Calculated properties

At the r²SCAN level, cubic SiC (3C, F-43m) doped with 7.6×10²⁰ cm⁻³ Pb (1.56% of the C sites) (without spin-orbit coupling, periodic arrangement of neutral dopant atoms, undoped bulk r2SCAN cell dimensions) (remark: not checked against measurements) shows a shift on doping of the lowest level into which the valence band edge splits of -0.131 eV, a spectral weight of the lowest level into which the valence band edge splits of 85 %, a shift on doping of the second-lowest level into which the valence band edge splits of 1.204 eV and a spectral weight of the second-lowest level into which the valence band edge splits of 11 %.
According to HSE06 on r2SCAN geometries, Cd-substituted cubic BN (F-43m) ([Cd] = 2.7×10²¹ cm⁻³, 3.12% of B sites) (without spin-orbit coupling, periodic arrangement of neutral dopant atoms, undoped bulk r2SCAN cell dimensions) (remark: not checked against measurements; the valence band edge is ill-defined) has a shift on doping of the lowest level into which the valence band edge splits (majority spin) of -0.595 eV, a spectral weight of the lowest level into which the valence band edge splits (majority spin) of 50 %, a shift on doping of the second-lowest level into which the valence band edge splits (majority spin) of 0.506 eV and a spectral weight of the second-lowest level into which the valence band edge splits (majority spin) of 43 %.
At the HSE06 on r2SCAN geometries level, the P42/mnm phase of SnO2 containing 1.7×10²¹ iodine atoms per cm³ in place of 3.12% of its oxygen atoms (periodic array of neutral dopants, undoped r2SCAN lattice, site symmetry m, no SOC) (remark: not checked against measurements; the host is distorted throughout the cell; another form is close in energy, and other methods may prefer it) shows a shift on doping of the lowest level into which the valence band edge splits of -0.201 eV, a spectral weight of the lowest level into which the valence band edge splits of 72 %, a shift on doping of the second-lowest level into which the valence band edge splits of 0.550 eV and a spectral weight of the second-lowest level into which the valence band edge splits of 8 %.
At the r²SCAN level, anatase-phase TiO2 (space group I41/amd) with 6.25% of the Ti atoms replaced by Ge (1.8×10²¹ cm⁻³) (without spin-orbit coupling, periodic arrangement of neutral dopant atoms, undoped bulk r2SCAN cell dimensions) (remark: not checked against measurements) shows a shift on doping of the lowest level into which the valence band edge splits of -0.064 eV, a spectral weight of the lowest level into which the valence band edge splits of 33 %, a shift on doping of the second-lowest level into which the valence band edge splits of 0.063 eV and a spectral weight of the second-lowest level into which the valence band edge splits of 66 %.